{"formula": "bare Si(100) in the p(2×2) buckled-dimer reconstruction", "case": "reaction B2H6 → B2H5* + H*, 1.18 nm² supercell, gas pressure 10 Pa", "xc": "transition-state theory on r2SCAN+rVV10", "remark": "this method missed its lab check on sticking probabilities; a lower path may exist; other bonds change too", "Arrhenius activation energy Ea with the adsorbed state as initial state, T = 250 °C [eV]": 0.01, "lg(A/s⁻¹) for the forward reaction of the adsorbed reactant, T = 250 °C": 11.7, "log10 of the surface reaction rate constant relative to the adsorbed state, k in s⁻¹, T = 250 °C": 11.6, "log kb (base 10, backward reaction, s⁻¹) at 250 °C": -2.7, "log10 of the forward turnover frequency in s⁻¹ at 250 °C, neglecting the reverse reaction": 4.0}
{"formula": "α-cristobalite SiO2(101) surface with 4.9 single silanol groups per nm²", "case": "N atom (in a molecule with no bond to the surface; bonded to 2 C; accepting an H bond from O) of intact adsorbed pyridine, at a coverage of 0.61/nm²", "xc": "r2SCAN ΔSCF on r2SCAN+rVV10 geometries", "remark": "not checked against measurements", "core-level N 1s binding-energy shift (relative to N bonded to 2 C in gaseous pyridine) [eV]": 0.47, "initial-state part of the N 1s shift (relative to N bonded to 2 C in gaseous pyridine) [eV]": 1.30, "final-state (screening) part of the N 1s shift (relative to N bonded to 2 C in gaseous pyridine) [eV]": -0.83}
{"formula": "sapphire (Al2O3)", "case": "O_i–H_i center, charge +1, atom: O with 1 H at 1.05 Å, 4 Al at 1.91 to 2.29 Å and 1 O at 2.39 Å, 1.1 Å from the defect", "xc": "PBEsol ΔSCF on r2SCAN geometries", "remark": "such values missed their lab check", "O 1s XPS chemical shift relative to the defect-free host [eV]": 1.78}
{"formula": "clean Ru(0001) surface versus an a-SiO2 surface with 4.1 OH groups per nm²", "case": "initial uptake of bis(acetylacetonato)dicarbonylruthenium after the inhibitor aniline (100 Pa; a full layer wherever it stays), precursor pressure of 10 Pa", "xc": "transition-state theory on optB88-vdW//r2SCAN+rVV10 (no better than guessing on published processes)", "remark": "r2SCAN+rVV10 missed its lab check on sticking probabilities; first steps on ideal surfaces, not a film's selectivity; one patch of a glass that a learned potential made; the slab has a lower form; this approach missed its lab check on selectivity; uptake on Ru(0001) may be too high; uptake on SiO2 is rough", "log10[uptake rate on Ru(0001) / uptake rate on SiO2] at 250 °C": 9.8}
{"formula": "(121) twin boundary in the monoclinic phase of HfO2", "xc": "DFT (PBEsol)", "remark": "from thin grains and few k-points, so it can be tenths of an eV off", "E_HOMO − E_VBM,bulk [eV]": 0.04, "lowest unoccupied level with respect to the bulk conduction band bottom [eV]": 0.06}
{"formula": "CH3C(O)2CHC(CH)O(ads) → CH3C(O)2CHC(C)O(ads) + H(ads) on the Mo(110) surface", "xc": "r2SCAN+rVV10//rev-vdW-DF2", "remark": "the same calculation in rev-vdW-DF2 missed its lab check", "activation energy (Ea) relative to the adsorbed reactant state [eV]": 0.80}
{"formula": "InGaZnO4", "sg": "P2/m", "case": "W on In's site next to interstitial O, Ga and Zn ordered in rows, charge +3, on the In site with 6 O at 2.17 to 2.23 Å and the O site with 1 Ga at 1.94 Å and 3 In at 2.21 to 2.23 Å", "xc": "DFT (r2SCAN)", "remark": "such values missed their lab check, which had only other elements", "In 3d binding energy shift relative to defect-free bulk in the initial-state approximation (single atom 3.1 Å from the defect centre) [eV]": 0.89, "In 3d binding energy shift relative to defect-free bulk in the initial-state approximation (single atom 3.2 Å from the defect centre) [eV]": 0.94, "initial-state Zn 2p core-level binding-energy shift relative to the perfect crystal (single atom 3.3 Å from the defect center, lower value of the 2 inequivalent sites at that distance) [eV]": 0.85, "initial-state Zn 2p core-level binding energy shift relative to the pristine crystal for an atom 3.3 Å from the defect center (higher value of 2 inequivalent site types at that distance) [eV]": 1.00, "Ga 2p binding energy shift relative to defect-free bulk in the initial-state approximation (single atom 3.3 Å from the defect centre) [eV]": 1.01, "In 3d binding energy shift relative to defect-free bulk in the initial-state approximation (single atom 3.4 Å from the defect centre) [eV]": 1.17}
{"formula": "cubic Rh", "sg": "#225", "case": "B_i", "xc": "DFT (PBEsol)", "remark": "not checked against measurements", "defect formation energy relative to the lowest-energy B site [eV]": 0.00}
{"formula": "isolated system of one neutral beryllium atom and one neutral gold atom", "case": "for the lowest-energy unrestricted determinant found", "xc": "scalar-relativistic r2SCAN", "mean-square total spin ⟨S²⟩ at a distance of 1.6 Å": 0.76, "mean-square total spin ⟨S²⟩ at a distance of 1.8 Å": 0.76}
{"formula": "near-interface Si dangling bond (back bonds: 2 Si, 1 O) in SiO2 on Si(001)", "case": "1.2 Å into the Si from interface 1, total charge 0, reaction: Si• + H2O → Si-OH + H", "xc": "RPBE", "remark": "one path at one site in one model; the released atom ends up bonded, not free; an end point may not be fully relaxed; not checked against measurements", "final-state energy relative to the isolated neutral dangling bond and gas-phase H2O [eV]": -0.41}
{"formula": "gas-phase dissociation AsPhCl2⁻ → AsPhCl + Cl⁻", "xc": "ωB97M-V//ωB97X-D3(BJ)", "remark": "not checked against measurements", "energy of dissociation at 0 K [eV]": 1.17}
{"formula": "surface reaction NH3(ads) + O(ads) → NH2(ads) + OH(ads) on Ru(0001) bearing 7.9 preadsorbed O per nm²", "case": "lateral cell area: 1.02 nm²", "xc": "RPBE//rev-vdW-DF2", "remark": "no saddle was found on the path", "peak energy of the proposed pathway relative to the adsorbed products at infinite separation [eV]": 0.45, "change in peak energy of the proposed reaction pathway from the clean surface, both referenced to the gas phase [eV]": 0.81}
{"formula": "non-polar orthorhombic (Pbcn) ZrO2 with Sc on 6.25% of the cation sites and F on 3.12% of the anion sites", "case": "stress-free, one quasi-random Zr30Sc2O62F2 cell", "xc": "HSE06 on r2SCAN+rVV10 geometries", "remark": "not checked against measurements", "offset of the highest occupied level from that of the polar Pca2_1 phase, aligned at the anions [eV]": -0.32, "CBM position referenced to the CBM of the polar Pca21 phase, using anion alignment [eV]": 0.31}
{"formula": "electron-induced dipolar dissociation of gaseous InBr2I into Br⁻ and InBrI⁺", "xc": "r2SCAN-D4//ωB97X-D3(BJ)", "remark": "not checked against measurements", "0 K thermochemical threshold energy [eV]": 7.47}
{"formula": "aqueous [TaCl5(H2O)]", "case": "octahedral, singlet", "xc": "ωB97M-V/SMD//B3LYP-D4 with no outer waters", "IAO net charge q(Ta) [e]": 1.38, "average net charge per Cl ligand from IAO population analysis [e]": -0.33, "IAO fragment charge of coordinated H2O [e]": 0.25, "q_IAO(most positive H) [e]": 0.462}
{"formula": "amorphous Si3N4 with surface densities of 4.3 NH2 and 4.3 NH per nm²", "case": "reaction C2F3O2* + H2O → CF3COOH + OH* at a full inhibitor layer of CF3COOH (bound by CF3COOH + NH2* → C2O2F3* + NH3; 3.4 per nm²), slab cell with a surface area of 1.16 nm²", "xc": "r2SCAN+rVV10", "remark": "one patch of a glass that a learned potential made; the slab has a lower form", "dTS(H–O) of the bond formed in the reaction [Å]": 1.21, "dTS(O–Si) of the bond formed in the reaction [Å]": 1.76, "dTS(O–H) of the bond cleaved in the reaction [Å]": 1.19, "dTS(O–Si) of the bond cleaved in the reaction [Å]": 1.97, "lower bound for the imaginary normal-mode frequency of the first-order saddle point [1/cm]": 278, "ZPE correction to ETS (reference: separated reactants) [eV]": 0.04}